First-principles data

crystal & space group & system & functional & result \\
\hline
Li$_{5}$CuS$_{3}$ & No. 44 & Ni-on-Cu substitution & the study of a defect (r2SCAN, along one configuration coordinate) & room-temperature width of the acceptor's emission band 0.38 eV; defect's Huang-Rhys factor 7.7 \\
SrGeOSe$_{2}$ & No. 19 & As-on-Se substitution & the study of a defect (r2SCAN+rVV10, along one configuration coordinate) & room-temperature width of the acceptor's emission band 0.38 eV; defect's Huang-Rhys factor 13.4 \\
NaAgBeSiS$_{4}$ & No. 82 & P-on-S substitution & the study of a defect (r2SCAN, along one configuration coordinate) & room-temperature width of the acceptor's emission band 0.38 eV; defect's Huang-Rhys factor 8.7 \\
RbLiCuAlSnS$_{5}$ & No. 17 & Ni-on-Cu substitution & the study of a defect (r2SCAN, along one configuration coordinate) & room-temperature width of the acceptor's emission band 0.31 eV; defect's Huang-Rhys factor 7.9 \\
Ca4Ag4BAs3S12 & R3 & P on S's site & the study of a defect (r2SCAN, along one configuration coordinate) & room-temperature width of the acceptor's emission band 0.40 eV; defect's Huang-Rhys factor 15.1 \\
Li$_{7}$Ba$_{6}$Cu$_{3}$MgGe$_{4}$Si$_{2}$S$_{24}$ & No. 1 & P-on-S substitution & r2SCAN & room-temperature width of the acceptor's emission band 0.33 eV \\
Cu$_{2}$ZnSiSe$_{4}$ & No. 31 & Ni-on-Cu substitution & the study of a defect (r2SCAN, along one configuration coordinate) & room-temperature width of the acceptor's emission band 0.18 eV \\
CrO$_{3}$ & No. 40 & P-on-Cr substitution & r2SCAN+rVV10 & room-temperature width of the acceptor's emission band 0.59 eV \\